PBEsol+DMFT predicts that Zr₂Co₂Al (100) (space group Immm, no. 71) (4.0 Å thick) has a highest long-lived on-site d-electron moment in the paramagnetic (PM) phase of 0.081 μ_B, a maximum equal-time d-shell moment of 1.417 μ_B and a QP mass enhancement of 1.128.
PBEsol+DMFT predicts that Fe₂Pd₃Ni (100) (space group C2/m, no. 12) (7.9 Å thick) has a highest long-lived on-site d-electron moment in the paramagnetic (PM) phase of 2.957 μ_B and a maximum equal-time d-shell moment of 3.044 μ_B.
PBEsol+DMFT predicts that HoMn₂Si₂ (space group I4/mmm, no. 139) has a highest long-lived on-site d-electron moment in the paramagnetic (PM) phase of 1.787 μ_B and a maximum equal-time d-shell moment of 2.522 μ_B.
PBEsol+DMFT gives Rb₂MnHgCl₆ (100) (space group Fm3̄m, no. 225) (7.2 Å thick) (remark: not the ground state; doubtful: the run may have ended in a false, metastable or unconverged electronic or spin state) a highest long-lived on-site d-electron moment in the paramagnetic (PM) phase of 3.330 μ_B and a maximum equal-time d-shell moment of 3.528 μ_B.
PBEsol+DMFT predicts that Ti7C2N5 (space group R-3m) has a highest long-lived on-site d-electron moment in the paramagnetic (PM) phase of 0.095 μ_B and a maximum equal-time d-shell moment of 1.462 μ_B.
PBEsol+DMFT gives the (11-20) surface of TaMoN2 (space group P-6m2) (4.3 Å film) a highest long-lived on-site d-electron moment in the paramagnetic (PM) phase of 0.220 μ_B, a maximum equal-time d-shell moment of 1.752 μ_B and a QP mass enhancement of 1.124.
PBEsol+DMFT predicts that ordered FeIn₀.₁₂₅Ga₀.₁₂₅Al₀.₇₅ (space group Fmmm, no. 69) has a highest long-lived on-site d-electron moment in the paramagnetic (PM) phase of 0.767 μ_B, a maximum equal-time d-shell moment of 1.816 μ_B and a QP mass enhancement of 1.845.
PBEsol+DMFT predicts that zirconium on the vanadium site in VTe₂ (space group P3̄m1, no. 164) (1 out of 9) has a highest long-lived on-site d-electron moment in the paramagnetic (PM) phase of 1.403 μ_B and a maximum equal-time d-shell moment of 2.266 μ_B.
PBEsol+DMFT gives a neutral phosphorus vacancy defect (4-fold site) in BaYMn₄P₄ (space group P4/mmm, no. 123) (40-atom supercell) a highest long-lived on-site d-electron moment in the paramagnetic (PM) phase of 2.845 μ_B and a maximum equal-time d-shell moment of 3.167 μ_B.
PBEsol+DMFT predicts that LiNiSO4F (space group P-1) has a highest long-lived on-site d-electron moment in the paramagnetic (PM) phase of 1.904 μ_B and a maximum equal-time d-shell moment of 1.929 μ_B.
PBEsol+DMFT predicts that gallium on the aluminum site (next to 4 Al and 12 Fe) in ScFe₈Al₃ (space group P3m1, no. 156) (1 out of 9) has a highest long-lived on-site d-electron moment in the paramagnetic (PM) phase of 1.285 μ_B and a maximum equal-time d-shell moment of 2.131 μ_B.
PBEsol+DMFT predicts that Ni5GeS2 (space group I4/mmm) has a highest long-lived on-site d-electron moment in the paramagnetic (PM) phase of 0.097 μ_B, a maximum equal-time d-shell moment of 1.036 μ_B and a QP mass enhancement of 1.369.
PBEsol+DMFT gives a (110)-cut slab of Fe₂Ge (around 11 angstroms thick, outermost iron swapped out for manganese) a highest long-lived on-site d-electron moment in the paramagnetic (PM) phase of 2.509 μ_B and a maximum equal-time d-shell moment of 3.010 μ_B.
PBEsol+DMFT predicts that VCoPtPd (100) (space group I4̄m2, no. 119) (5.6 Å thick) has a highest long-lived on-site d-electron moment in the paramagnetic (PM) phase of 1.665 μ_B, a maximum equal-time d-shell moment of 2.465 μ_B and a QP mass enhancement of 2.472.
PBEsol+DMFT predicts that epsilon-FeSi-type NiSi has a highest long-lived on-site d-electron moment in the paramagnetic (PM) phase of 0.042 μ_B, a maximum equal-time d-shell moment of 0.963 μ_B and a QP mass enhancement of 1.115.
PBEsol+DMFT gives SrMn₂C₂ (100) (space group I4/mmm, no. 139) (7.1 Å thick) a highest long-lived on-site d-electron moment in the paramagnetic (PM) phase of 2.283 μ_B and a maximum equal-time d-shell moment of 2.807 μ_B.